Calculated properties

r2SCAN+rVV10 predicts that the band of the O-H stretch of weakly hydrogen-bonded OH bonded to Si (the higher in wavenumber of 2 such; 2 modes per cell) at the reacting site before the step O-H* + SiMe3(OEt) → O-SiMe2(OEt)* + CH4 on (101) surface of α-cristobalite SiO₂ with 4.9 Q³ silanols/nm² (1.6 nm² per periodic cell) (remark: such values missed their lab check in r2SCAN+rVV10; rough for a hydrogen-bonded group) has an anharmonic wavenumber ν̃_anh (Morse approximation) of 3582 1/cm.
HSE06 hybrid DFT gives a substitutional Au impurity at the Y site in YAG (YAG) (space group Ia3̄d, #230) (remark: the carriers may be the host's own; a charge may not be stable) a highest stable charge state of 2 e.
HSE06 hybrid DFT predicts that Zn,Mo-codoped polar orthorhombic ZrO₂ (Pca2₁) with 6.25% Zn and 6.25% Mo on the cation sites (stress-free, one Zr₂₈Zn₂Mo₂O₆₄ SQS, monodomain, 1 = long axis, 3 = polarization direction with fluorite as the nonpolar reference) (remark: not checked against measurements) has an elastic tensor component C44 of 74 GPa, an elastic tensor component C55 of 51 GPa and an elastic tensor component C66 of 83 GPa.
DD-PBE0 on HSE06 geometries gives the Mg–vacancy complex (Mg_C–V_C) in carbon (space group Fd3̄m, #227) (charge -1, spin 3/2, about C2h symmetry, nucleus: C with 3 C at 1.49 to 1.51 Å and 1 Mg at 2.09 Å, with the most spin, mean of 4 alike) (remark: the ground state is unsure) an A_iso(¹³C) of 44.8 MHz, a ¹³C anisotropic hyperfine parameter b (A∥ = a + 2b) of 15.6 MHz and a local spin population from Voronoi analysis of 0.410 electrons.
RPBE predicts that diffusion of the pair of substitutional W and a vacancy on Al sites along the (211) twin boundary in θ-CuAl2 (remark: not checked against measurements; a lower path may exist) has a [011̄] migration barrier of 1.43 eV, a migration barrier in the plane, perpendicular to [011̄] of 1.43 eV, a lowest activation energy for migration along the boundary minus that in the bulk of 0.37 eV and a migration barrier in the easiest direction minus the bulk's, plus the segregation energy of -0.62 eV.
binary-encounter-Bethe (BEB) theory on G0W0 levels//ωB97X-D3(BJ) gives gaseous Au(CNMe) (name: (methyl isocyanide)gold) (remark: not checked against measurements) a maximum of the total ionization cross section σ_ion(E) for electron collisions of 14.4 Å² and an E(σ_max) for electron-impact ionization of 72 eV.
rev-vdW-DF2 gives the reaction NH3* → NH2* + H* on Rh(100) (remark: this method missed its lab check) an energy barrier for the surface reaction from the adsorbed initial state of 0.98 eV and a transition-state level on the energy profile, with the gas-phase reactant as zero of -0.19 eV.
r2SCAN meta-GGA predicts that vacancy-mediated migration of Ge in vanadium nitride (space group P6̄m2, #187) (substitutional on the V site, paired with a V vacancy, chemical potentials limited by the elemental phases or spontaneous vacancy formation, competing compounds neglected) (remark: this method missed its lab check; a structure wasn't relaxed in its final electronic state; diffusion in real samples may be far faster) has an Ea for diffusion, equilibrium cv, V-rich of 6.74 eV and an Ea for diffusion, equilibrium cv, N-rich of 4.03 eV.
r2SCAN meta-GGA gives an In atom (bonded to 5 O; 3.89 Å from the defect) at an O vacancy (charge +2; the missing O was bonded to 1 In and 2 Ga; nearest metals Ga at 2.0 Å, In at 2.6 Å, Zn at 2.8 Å, Ga at 2.8 Å and Ga at 3.2 Å) in amorphous InGaZnO4 of low density (5.24 g/cm³) (remark: not checked against measurements; a learned potential made the glass; includes a lasting rearrangement of the glass; without the cell's charged background, about 0.2 eV higher per unit of positive charge; with the core hole its sign may differ) an initial-state contribution to the In 1s binding energy shift from the average over In atoms in the defect-free film of -0.27 eV and an initial-state chemical shift of the In 1s XPS binding energy from the same atom's defect-free value of 0.01 eV.
DFT-LDA predicts that Al-doped rocksalt ZnO with Al on 12.5% of cation sites and charge-compensating cation vacancies on 6.25% (fully relaxed Zn₃₉Al₆O₄₈ supercell, one special quasi-random structure) (remark: the same calculation in r2SCAN+rVV10 missed its lab check) has an E − Ewz of 111.4 meV per formula unit.
DFT-LDA predicts that perovskite KTaO3 with 6 Na for K in 8 formula units (one quasi-random cell, stress-free, space group P42mc, pseudocubic axes a ≤ b ≤ c) (remark: not checked against measurements) has a length of lattice vector a of 3.879 angstrom, a b of 3.888 angstrom, a unit cell parameter c of 3.888 angstrom and a Vf.u. of 58.62 Å3.
RPBE gives N₂H₄ on the unpassivated, Ti-terminated (111) surface of TiN (coverage 1.08 × 10¹⁴ cm⁻², molecular state) (remark: the same calculation in r2SCAN+rVV10 missed its lab check; the slab's magnetism is unchecked; at best metastable, as a reacted form is lower in r2SCAN+rVV10) a binding energy to the surface (negative if bound) of -1.02 eV.
harmonic transition-state theory on optB88-vdW//rev-vdW-DF2 gives the reaction SiH3Cl* → SiH3* + Cl* on Si-terminated NbSi2(10-12) precovered with 7.8 CH3 per nm² (1.53 nm² cell) (remark: the same calculation in rev-vdW-DF2 missed its lab check on clean surfaces' barriers; the barrier may be too high, as the path starts above the reactants' lowest state; the surface itself rearranges; the layer rearranges into a higher form than its reference, and a lower one may exist; may include a further rebuilding of the surface; the barrier may be too low, as DFT didn't follow the whole path) a log10 of the reactive sticking coefficient at 300 °C, neglecting site blocking by the layer of -10.1.
optB88-vdW//rev-vdW-DF2 predicts that the reaction TaI5(g) + (CH3)2NNH2(g) → TaN(s) + HCN(g) + 2 H2(g) + 5/2 I2(g) + CH3(g) (remark: this method missed its lab check, putting depositions too far uphill) has a ΔE_elec of reaction of 3.83 eV, a Gibbs free energy of reaction at 200 °C and 1 bar partial pressure of each gas of 0.28 eV, a Gibbs free energy of reaction at 300 °C and 1 bar partial pressure of each gas of -0.32 eV and a Gibbs free energy of reaction at 400 °C and 1 bar partial pressure of each gas of -0.91 eV.
RPBE-D3//r2SCAN+rVV10 gives HNMe2 adsorbed on Ge(100)-(2×1), with one SH and one H on each dimer, and every SH on the same side of the row (coverage 0.78 per nm², reacted: C2H8N (with H from the surface, unbound)) (remark: not checked against measurements; other products may be lower) an energy of reactive adsorption from the gas phase, negative for exothermic adsorption of -0.75 eV.
HSE06 hybrid DFT predicts that the Ca–vacancy complex (Ca_Al–V_Al) in wurtzite aluminum nitride (space group P6₃mc, #186) (net spin moment: 2 μB for charge +2, 1 μB for charge +1) (remark: the same atoms are lower as another defect; such values missed their lab check) has a full width at half maximum of the emission band at 0 K for electron capture at charge +2 of 0.46 eV.
HSE06 on r2SCAN geometries predicts that an O atom (bonded to 3 Ga; 3.49 Å from the defect) at an O vacancy holding one H (charge +1; as H on metal; the missing O was bonded to 3 Ga; nearest metals Ga at 1.6 Å, Ga at 2.8 Å, Ga at 3.0 Å, Ga at 3.1 Å and Ga at 3.3 Å) in amorphous form of Ga₂O₃ (remark: such values missed their lab check; a learned potential made the glass) has a ¹⁷O QCC (C_Q) of 4.69 MHz.
transition-state theory on rev-vdW-DF2//r2SCAN+rVV10 gives the etch step ClF3(g) → Cl (on 2 O) + 3 F (each on 1 Ti) (ClF3 breaking its Cl-F bond) on bare (001) face of tetragonal-phase SrTiO₃, terminated by a TiO₂ plane (1.21 nm² slab cell) (remark: not checked against measurements; a lower path may exist) a log10 of the rate constant (s⁻¹) from the adsorbed state at 25 °C of 9.3, a log10 of the rate constant (s⁻¹) from the adsorbed state at 250 °C of 10.6 and a log10 of the rate constant (s⁻¹) from the adsorbed state at 600 °C of 11.3.
PBEsol ΔSCF on r2SCAN geometries gives Nb on W's site next to interstitial H in 2H-WSe2 (space group P63/mmc) (2H polytype, at the measured lattice, charge 0, atom: W with 1 H at 1.89 Å and 6 Se at 2.52 to 2.56 Å, 1.9 Å from the defect) (remark: such values missed their lab check, which had only other elements) a W 4f core-level binding energy shift from the defect-free crystal of 0.29 eV.
r2SCAN+rVV10 gives GaN in the flat-layer P6_3/mmc-type hexagonal structure (planarity imposed), with Mg on 6.25% and W on 2.08% of cation sites (fully relaxed Ga₄₄Mg₃WN₄₈ supercell, one special quasi-random structure) a Bader charge of Ga (average) of 1.70 e, a Bader charge of Mg (average) of 1.71 e, a Bader charge of W (average) of 2.53 e and a Bader charge of N (average) of -1.72 e.
r2SCAN on r2SCAN+rVV10 geometries gives a surface Hf atom (bonded to 5 O, and to O of the adsorbate; 1.0 Å below the adsorbate-free surface's top heavy atom) beside intact adsorbed acetone on bare monoclinic HfO2(-111) (coverage 0.76 per nm²) (remark: a bond of the surface opens) a Bader atomic charge q(Hf) in the electronic ground state of 2.62 e and a Bader charge on Hf in the core-hole state, including the charge of the hole of 2.76 e.
HSE06-D3(BJ) on r2SCAN+rVV10 geometries gives bilayer ZnI₂ with CdI₂-type layers stacked antiparallel in AbC AcB order (site order: bottom to top, uppercase = anion) (remark: not checked against measurements) an electrostatic potential offset between vacuum plateaus (top minus bottom) of 4.9 mV.
DD-PBE0 on HSE06 geometries predicts that O on P's site next to a vacancy of Ga in zinc-blende GaP (space group F-43m) (charge 0, spin 1, about C3v symmetry, nucleus: Ga with 4 P at 2.36 to 2.37 Å, 4.65 Å from the atom with the most spin, mean of 3 alike) (remark: the isotropic part lacks core polarization) has a ⁶⁹Ga isotropic hyperfine coupling of -4.77 MHz and an axial hyperfine coupling constant b of ⁶⁹Ga (with A∥ = a + 2b) of -0.13 MHz.
HISS predicts that the As–As complex (As_Si–As_Si) in diamond cubic silicon (net spin moment: 1 μB for charge +1, 0 μB for charge 0) (remark: it has rearranged away from the named sites; the pair isn't bound at some charges; such values missed their lab check) has a vertical transition energy for radiative electron capture, initial charge state +1 of 0.18 eV, a vertical photoionization energy for electron emission from charge state 0 of 1.12 eV, a vertical transition energy for radiative hole capture, initial charge state 0 of 0.30 eV and an E_opt (vertical), hole photoionization to the valence band from charge +1 of 1.24 eV.
LAK with a full core hole on r2SCAN geometries gives an O atom (neighbours Ga at 1.86 Å (which has 4 O), In at 2.05 Å (5 O), In at 2.16 Å (5 O)) in amorphous oxide with a metal composition of In:Ga:Zn = 1:4:1 (pristine, quenched model 7, 1 eV broadening, energies calibrated against the measured ZnO peak) (remark: not checked against measurements; a learned potential made the glass) a maximum cross-section σ_max of the 1st of 4 O K-edge absorption peaks of 0.80 Mb, an oxygen K-edge photoabsorption cross section at peak 2 of 4 of 1.05 Mb, a peak absorption cross section σ_peak at the oxygen K edge (3rd peak out of 4) of 0.81 Mb and an O K-edge absorption cross section at the 4th of 4 peaks of 0.47 Mb.
DD-RSH-CAM gives a substitutional Pd impurity at the Sc site in cubic scandium oxide (site 8a, first coordination shell 6 × O, average site–O distance 2.12 Å) (remark: a charge may not be stable) a no-phonon line energy for electron trapping by the defect in charge state 0 of 4.18 eV, a structural relaxation energy after a defect of charge 0 captures an electron of 1.65 eV, a mean phonon energy ħω for electron capture at q = 0 of 72 meV, a lower-bound estimate of the Huang–Rhys parameter S for electron trapping in charge state 0 of 22.7, a classical energy barrier to non-radiative electron capture by the defect in charge state 0 of 0.98 eV and a luminescence peak if a centre of charge 0 captures an electron radiatively of 2.54 eV.
optB86b-vdW gives a parallel bilayer of GaS in AbbA BccB stacking (at -4% biaxial strain, sites lettered from the bottom, anions in capitals) (remark: not checked against measurements) a VBM energy with the top-side vacuum level set to zero of -6.390 eV and a CBM vs. vacuum (top surface) of -3.980 eV.
r2SCAN molecular dynamics gives the recoil ejection of ZrF from the surface of (1̄11) facet of monoclinic ZrO₂, bare before replacement of O by 2 F at 0.8 nm⁻² (E_kick = 21.11 eV away from the surface along its normal, on ZrF as a whole incl. bridging ligands, single run, 5 Zr-O, 1 Zr-F and 1 F-Zr anchoring bonds, Zr 1.15 Å below the topmost atom, 1.33 nm² cell, 0 K, fragment tracked as kicked atoms with attached ligands, dissociated ones removed) (remark: may be off, as the trajectory didn't conserve energy well) a vertical rise of the escaping fragment at 8.81 fs of 0.53 angstrom, a vertical rise of the escaping fragment at 18.42 fs of 1.06 angstrom, a vertical rise of the escaping fragment at 29.01 fs of 1.58 angstrom, a vertical rise of the escaping fragment at 39.51 fs of 2.02 angstrom, a vertical rise of the escaping fragment at 55.5 fs of 2.54 angstrom and a vertical rise of the escaping fragment at 75.87 fs of 3.00 angstrom.
LAK on r2SCAN geometries gives an O atom (bonded to 3 In and 1 Ga; 3.79 Å from the defect) at two interstitial H from a split H2 (charge 0; as one H on metal and a hydroxyl; the metals nearest to either H are In at 1.9 Å, In at 2.0 Å, In at 2.5 Å, In at 2.6 Å and In at 2.7 Å) in amorphous In-Ga-Zn oxide (In:Ga:Zn = 10:1:1) (remark: such values missed their lab check; a learned potential made the glass) a ¹⁷O QCC (C_Q) of 2.72 MHz.
BEEF-vdW on rescaled rev-vdW-DF2 geometries gives O in-diffusion at Ir(211) (stepped surface) (O overlayer of areal density 15.1 nm⁻² (11 atoms per cell), most weakly held atom penetrating from its optimal site no more than 2.15 Å beneath the surface to its optimal site 2.15 to 4.3 Å beneath it, remainder left adsorbed) (remark: not checked against measurements) a zero-point-exclusive overall barrier height of 3.71 eV.
HSE06 (partly with r2SCAN force constants) + T-matrix and Boltzmann transport gives a substitutional Sn impurity at the Te site in zincblende zinc telluride (charge -2, defect conc. 1E20 cm-3, w/o free-carrier scattering) (remark: the same calculation in r2SCAN missed its lab check on dopants that give free carriers; the defect's scattering is probably a little low; the change in the bonds probably reaches beyond the atoms calculated) a lattice thermal conductivity κL at 300 K including only the force-constant perturbation of the defect of 13.1 W/(m·K).
HSE06 hybrid DFT gives a substitutional C impurity at the Al site in ordered AlSb₀.₁₂₅As₀.₈₇₅ (space group F4̄3m, #216) (site 16e of an ordered alloy, neighbours 3×As and 1×Sb, ⟨d⟩ = 2.49 Å) (remark: a charge may not be stable; this method missed its lab check) a (0/-) thermodynamic transition level above the valence band edge of 1.62 eV and a (0/-) thermodynamic transition level below the conduction band edge of 0.04 eV.